orthorhombic Mo2C(010) deposited on orthorhombic ZrSi(001) by r2SCAN+rVV10 -> work of separation 3.90 J m⁻², closest atomic contact across the interface 2.00 angstrom, work function of Mo2C minus that of ZrSi 0.60 eV
Ag7AsS6 (P213), on the r2SCAN structure by G0W0 from r2SCAN, plus r2SCAN's shift by spin-orbit coupling -> theoretical band gap 1.63 eV
cubic dimagnesium stannide by MS2 -> C33 79.0 GPa, C44 34.9 GPa, C66 34.9 GPa; vs lab value: C44 = 36.6 GPa
hexagonal tantalum diboride by r2SCAN -> width of the hyperbolic frequency range 0.00 eV
CaV4O10 (Pmm2) by r2SCAN+U -> Ca phonon band center 209 cm^-1, V phonon band center 366 cm^-1
PdAuBi6 (R-3), 197Au Mössbauer spectrum by r2SCAN+rVV10 -> Au quadrupole splitting 1.14 mm/s, principal EFG component Vzz at the Au site 10.8 ×10²¹ V/m², EFG asymmetry parameter η at the Au site 0.00
Ga0.75In0.25P/In0.4375Al0.5Ga0.0625P heterojunction, strained to Ga0.75In0.25P (001) by HSE06+SOC -> electron barrier from Ga0.75In0.25P into In0.4375Al0.5Ga0.0625P -0.341 eV
C12H12CaN2O8 (P21/c), Cl atom occupying an O lattice site, 4e site (0.3, 0.57, 0.54), in equilibrium with the decomposition products of the host by r2SCAN+rVV10 with HSE06 band edges -> defect formation energy at the valence band maximum (q = +1) -0.60 eV
Cd5OS4 (I-4m2), S antisite on the O site by r2SCAN with HSE06 band edges (remark: Its formation energy is below zero at every Fermi level, so either the crystal takes up this defect in bulk, or a competing phase that would limit it isn't listed) -> E(1+/0) - E_VBM 0.17 eV
TiTaCuAu (P4mm) by r2SCAN -> principal EFG component Vzz at the Au site -15.9 ×10²¹ V/m², EFG asymmetry parameter η at the Au site 0.00, size of the Au NMR quadrupolar coupling CQ 210 MHz, position of the highest-frequency peak in the gold NQR spectrum 105 MHz
ZnRh1.5V0.5O4 (Fd-3m), random alloy by r2SCAN+U -> mean magnitude of ms(V) inside atomic spheres 1.54 μ_B
Hf2TiPt9 (P4/mmm) by r2SCAN -> principal EFG component Vzz at the Hf site 0.08 ×10²¹ V/m², size of the Hf NMR quadrupolar coupling CQ 6.67 MHz, position of the highest-frequency peak in the hafnium NQR spectrum 1.43 MHz
WFeIr2 (Pmmm) by r2SCAN -> principal EFG component Vzz at the Ir site 6.78 ×10²¹ V/m², EFG asymmetry parameter η at the Ir site 0.29
Ba2Au4In2Ga (I4/mmm), 197Au Mössbauer spectrum by r2SCAN -> Au quadrupole splitting -3.00 mm/s, principal EFG component Vzz at the Au site -27.9 ×10²¹ V/m², EFG asymmetry parameter η at the Au site 0.28
VMnRuZn (F-43m) by r2SCAN -> universal anisotropy index (5G_V/GR + KV/KR − 6) 3.7
La4Cu (I4/m) by r2SCAN -> EFG asymmetry parameter η at the Cu site 0.00
Y5Cu2Sn (I4/mcm) by r2SCAN -> principal EFG component Vzz at the Cu site -2.74 ×10²¹ V/m², EFG asymmetry parameter η at the Cu site 0.70, size of the Cu NMR quadrupolar coupling CQ 14.6 MHz, position of the highest-frequency peak in the copper NQR spectrum 7.86 MHz, principal EFG component Vzz at the Sn site -3.78 ×10²¹ V/m²
RbCuAuBr6 (P1) by r2SCAN+U+rVV10 -> principal EFG component Vzz at the Au site -2.59 ×10²¹ V/m², EFG asymmetry parameter η at the Au site 0.74, size of the Au NMR quadrupolar coupling CQ 34.3 MHz, position of the highest-frequency peak in the gold NQR spectrum 18.6 MHz
barium manganese niobate (P-3m1) by r2SCAN+SOC -> μ_orb of Mn (spins ∥ a) 0.003 μ_B, manganese orbital moment m_orb for the [−0.10 −0.20 1] spin direction 0.003 μ_B
Ge3Te2Se (C2/m) by r2SCAN+SOC (remark: The undoped crystal's own electrons and holes change the coefficient by 10 μV/K or more up to 10¹⁸ per cm³ at 300 K, up to 10¹⁹ at 600 K and up to 10²⁰ at 900 K, and the second set's often at heavier doping and lower temperature too. Those values hang on the gap, and on giving electrons and holes the same relaxation time. r2SCAN usually makes a gap too narrow) -> Seebeck coefficient at zero doping and 300 K with 1/τ(E) ∝ DOS(E) 154 uV/K
Fe2TiAl (P4/mmm) by r2SCAN -> Curie temperature 599 K, molecular-field ordering temperature 790 K, Weiss constant θ 790 K, energy span of the magnon dispersion 651 meV, spin-wave stiffness constant D 761 meV Å², exchange stiffness 16 pJ/m; vs lab value: Fe2TiAl (Fm-3m): Curie temperature = 123 K
Fe5NiPt2 (Pbam) by r2SCAN -> EFG asymmetry parameter η at the Ni site 0.03, principal EFG component Vzz at the Pt site -2.49 ×10²¹ V/m², EFG asymmetry parameter η at the Pt site 0.33
Co2NiAl3 (P4/mmm) by r2SCAN+SOC -> μ_orb of Co (spins ∥ a) 0.027 μ_B, μ_orb of Co (spins ∥ c) 0.027 μ_B
ScMgIrPd (P4mm) by r2SCAN -> principal EFG component Vzz at the Ir site -3.32 ×10²¹ V/m², EFG asymmetry parameter η at the Ir site 0.00, size of the Ir NMR quadrupolar coupling CQ 65.4 MHz, position of the highest-frequency peak in the iridium NQR spectrum 32.7 MHz
InGa (P21/m) by r2SCAN -> energy above the convex hull 58 meV per atom
La4Ir2Sb (Cmcm) by r2SCAN -> theoretical energy gap including spin-orbit interaction 0.00 eV
RbH2PO3 (P21/c), interstitial H, in equilibrium with the phases into which the crystal would decompose by r2SCAN with HSE06 band edges -> defect formation energy at the valence band maximum (q = -1) 5.30 eV
Ba2Ir2Ga2B (C2/m) by r2SCAN -> principal EFG component Vzz at the Ir site 10.7 ×10²¹ V/m², EFG asymmetry parameter η at the Ir site 0.44
(C6H6O2)(C10H2N4) (P-1) by r2SCAN+rVV10 shifted to the HSE06 gap -> n(589 nm) 1.44
Zr2PdH2 (I4/mmm) by r2SCAN -> width of the hyperbolic frequency range 0.00 eV
Ba2MgAu (R3m) by r2SCAN+rVV10 -> formation energy from the elements -0.39 eV per atom
skutterudite LaOs4Sb12, 189Os Mössbauer spectrum by r2SCAN -> nuclear quadrupole coupling constant of osmium 9.09 mm/s, principal EFG component Vzz at the Os site 12.8 ×10²¹ V/m², EFG asymmetry parameter η at the Os site 0.00